## Ti3Ni12Zn (space group P4/mmm)
r²SCAN results
Ti 3d partial density of states at the Fermi level per eV per Ti atom: 0.17
Ni 3d partial density of states at the Fermi level per eV per Ni atom: 0.35
Zn 3d partial density of states at the Fermi level per eV per Zn atom: 0.011

## C10H16O10Zn (space group P-1)
r²SCAN+rVV10 shifted to the HSE06 gap results
589 nm refractive index along an indicatrix axis inclined at 49° to a: 1.51
refractive index at 589 nm at 36° to the c axis: 1.79
589 nm refractive index along an indicatrix axis inclined at 42° to a: 1.82

## MgHgSi2As4 (space group I-4)
HSE06 results
computed direct band gap: 1.49 eV
bandgap calculated with spin–orbit coupling (SOC): 1.42 eV
computed Eg^dir (with SOC): 1.42 eV

## K3LiCe3S8 (space group R-3m)
HSE06 results
computed E_gap: 1.91 eV

## SrY2Ag (space group P4mm)
r²SCAN results
n(Y 4d) per atom summed over filled states: 2.1
Y 4d-band center vs. EF (occupied states): -1.07 eV
n(Ag 4d) per atom summed over filled states: 9.8
Ag 4d-band center vs. EF (occupied states): -5.10 eV

## Ba2PtAu6Bi (space group C2/m)
r²SCAN results
n(Bi 6s) per atom summed over filled states: 1.9
Bi 6s-band center vs. EF (occupied states): -11.06 eV
n(Bi 6p) per atom summed over filled states: 3.9
Bi 6p-band center vs. EF (occupied states): -2.90 eV

## WNiPt6 (space group I4/mmm)
r²SCAN results
CIELAB lightness L*: 85
colour parameter a*: 2
CIE 1976 b* coordinate: 1
C*: 2

## Cd3SnCl8 (space group R-3m)
r²SCAN+rVV10 shifted to the HSE06 gap results
n(0): 1.93
optical dielectric constant: 3.73
index of refraction at 589 nm: 1.98
long-wavelength birefringence: 0.065
birefringence (λ = 589 nm): 0.070
Abbe number: 25

## Rb3AgNi2F9 (space group C2/m)
r²SCAN+U results
V/N: 14.5 Å³/atom

## Sr2Ni2Cu15 (space group R-3m)
r²SCAN results
ε2^inter(0.5 eV): 96
ε2^inter(0.75 eV): 47
ε2^inter(1 eV): 36
ε2^inter(1.25 eV): 29
ε2^inter(1.5 eV): 21
ε2^inter(2 eV): 15

## Y4GaSe3 (space group Pm-3m)
r²SCAN results
Bader partial charge averaged over Y sites: 1.69 e
Bader partial charge averaged over Ga sites: -1.94 e
Bader partial charge averaged over Se sites: -1.60 e

## KRaEuWO6 (space group F-43m)
r²SCAN results
computed direct band gap: 0.66 eV
bandgap calculated with spin–orbit coupling (SOC): 0.42 eV